DFT results

## polar orthorhombic (Pca21) HfO2 with Al on 12.5% of the cation sites and compensating vacancies on 3.12% of the O sites, with the dopants filling adjacent cation planes in turn, normal to the polar phase's a axis, stress-free, Hf28Al4O62 cell, uniform polarization reversal with the polar and spacer layers swapping roles
r2SCAN+rVV10 results
V‡ per cation site: 34.06 Å³
calculated band gap E_g (at the transition state): 4.6 eV

## B-Ta₂O₅, Hᵢ center
r2SCAN results
d_min(H–O), q = 0: 0.98 Å
d_min(H–Ta), q = -1: 1.82 Å

## ordered Hf₀.₅Zr₀.₅O₂ in Pc, V_Zr center, net spin moment: 0 μB for charge -2, 1 μB for charge -3, metastable defect configuration for charge -2
DD-r2SCAN results
remark: a lower electronic state was found; one charge is never the lowest (negative U); the host also self-traps holes; such barriers missed their lab check, and real ones can be far lower
classical hole capture barrier at charge -3 from the configuration coordinate diagram: 0.13 eV

## wurtzite GaN in P6₃mc, Ge_Ga–Nᵢ pair, charge 0, Cs symmetry, local vibrational mode: the 5th highest of 5, in a phonon gap
r2SCAN results
mode kinetic energy fraction on the defect N: 0.30
greater of the fractional contributions to the mode kinetic energy from the 2 Ga neighbours 1.85 Å away from the N of the defect: 0.14
lesser of the fractional contributions to the mode kinetic energy from the 2 Ga neighbours 1.85 Å away from the N of the defect: 0.14
fractional contribution to the mode kinetic energy from a Ge atom in the neighbourhood of the defect: 0.14
fractional contribution to the mode kinetic energy from a Ga atom in the neighbourhood of the defect: 0.04
angle of the mode eigenvector to the crystallographic c axis at the defect's nitrogen atom: 31 °

## a-InZnO (In:Zn = 5:1), O atom (bonded to 3 In at 2.02 to 2.18 Å), melt-quench model no. 1, without defects
LAK on r2SCAN geometries results
remark: such values missed their lab check; a learned potential made the glass
¹⁷O quadrupolar coupling constant C_Q: 4.27 MHz

## In–O bond cleavage by F⁻ in the indium silicate cluster model In(OH)₂(H₂O)-OSi(OH)₃ in aqueous solution, 3 additional explicit H₂O, etchant at 1 mol L⁻¹, path starting with binding of the new group at the metal center
ωB97M-V/C-PCM//B3LYP-D4 results
remark: this method missed its lab check; includes the metal's uptake of water; the metal may hold too few waters; forms with a further bridge, which can be much lower, were left out
Gibbs free energy of association of the separated reactants into the reactant complex at 25 °C: -22.8 kJ mol⁻¹
activation free energy from the separated reactants to the first transition state (In–F bond formation) at 25 °C: -9.0 kJ mol⁻¹
free-energy difference at 25 °C (first intermediate, with the bond intact and a non-water entering group attached to the metal, minus separated reactants): -57.2 kJ mol⁻¹
ΔG(TS2, 2 H transfers) vs. separated reactants at 25 °C: -23.7 kJ mol⁻¹
relative free energy of the bond-intact second intermediate bearing a new non-aqua ligand on the metal (25 °C, sum of isolated reactants set to zero): -43.6 kJ mol⁻¹
G_rel of the 3rd TS (In-O bond-breaking step, T = 25 °C, zero at isolated reactants): -23.0 kJ mol⁻¹

## attack of OH⁻, accompanied by N(CH₃)₄⁺, that cleaves the Si–O bond of SiF₃-OSiH₃ (a molecular model of SiO₂) in water, 3 extra explicit H2O, [preassociated etchant] = 1 M, associative mechanism
ωB97M-V/C-PCM//B3LYP-D4 results
remark: this method missed its lab check; the change with temperature is unreliable
log10 of the reaction rate per bond in 1/s from the Eyring equation at 80 °C with the preassociated etchant complex at 1 M: 2.0

## c-Si, Ag_Si center, charge -2, spin 1/2, about C1 symmetry, nucleus: Si with 4 Si at 2.35 to 2.36 Å, 3.84 Å from the atom with the most spin
DD-PBE0 on HSE06 geometries results
N↑ − N↓ in the atom's Voronoi cell: 0.023 electrons

## InGaZnO₄ in P2/m, Si_Ga–Oᵢ pair, Ga and Zn ordered in rows, charge 0, spin 1/2, about C1 symmetry, nucleus: In with 6 O at 2.14 to 2.26 Å, 3.59 Å from the atom with the most spin
HSE06 results
remark: this charge is never the stable one; the sign means little, as η is near 1
quadrupolar coupling constant C_Q of ¹¹⁵In: -174 MHz
quadrupole asymmetry parameter: 0.93

## polar orthorhombic (Pca21) ZrO2 with La on 3.12% of the cation sites and Nb on 3.12% of the cation sites, stress-free, one quasi-random Zr30LaNbO64 cell
r2SCAN results
remark: not checked against measurements
ε_∞ (mean): 5.07

## oxygen vacancy in a TaN(001)/a-HfO₂/TaN(001) electrode stack, interface #2, 3.7 Å from the electrode's outermost atomic layer, in amorphous HfO₂, CN = 3 (Hf), 8.0×10¹³/cm²
r2SCAN results
remark: one site in one model; only its sign was checked against measurements
change in electron barrier height, ΔΦ_B,n (positive = higher EWF): -0.02 eV

## amorphous SiC:H dielectric whose H atomic fraction is 42% (represented by Si₄₀C₄₄H₆₀), reaction Si-Si + HCl → Si-Cl + H-Si of one molecule with one Si-Si bond, at one 2.49 Å bond picked for a low product, with the attacked Si bonded to 1 H, 2 C and 1 Si, and the leaving Si to 3 C and 1 Si at angles of 98°, 107° and 135° to the bond
r2SCAN+rVV10 results
remark: not checked against measurements; the glass is a bond-switching model
insertion energy of the intact molecule from the gas phase to a site beside the bond in the empty glass: 0.29 eV

## single-atom Sb on a free-standing graphene monolayer with a 4-atom vacancy (central C + 3 first neighbours)
r2SCAN+rVV10 results
remark: not checked against measurements; leaving the opening costs more
barrier to cross the sheet from its landing position: 1.89 eV

## amorphous phase of Rh₈₀N₂₀, generated by melt quenching
PBEsol results
remark: some light atoms bonded to each other; a learned potential made the glass
density: 10.9 g cm⁻³

## bare α-Al2O3(0001), etch step HBr(g) → Br (on 1 Al) + H (on 1 O) (HBr splitting its H-Br bond, starting over Al and O), 1.37 nm² cell
HSE06-D3(BJ)//r2SCAN+rVV10 results
remark: not checked against measurements
E(product) − E(separated reactants): -2.23 eV
reaction energy ΔE for the same dissociation step (most stable product found relative to the isolated reactants, possibly bonded differently than in the equation): -2.31 eV

## CH3OH adsorbed on Co(0001)
optB88-vdW//rev-vdW-DF2 results
remark: the same calculation in rev-vdW-DF2 missed its lab check on binding energies
adsorption Gibbs free energy ΔG_ads(T, p) at T = 200 °C and p = 10 Pa, harmonic approximation: 0.55 eV
adsorption Gibbs free energy ΔG_ads(T, p) at T = 300 °C and p = 10 Pa, harmonic approximation: 0.78 eV
adsorption Gibbs free energy ΔG_ads(T, p) at T = 400 °C and p = 10 Pa, harmonic approximation: 1.00 eV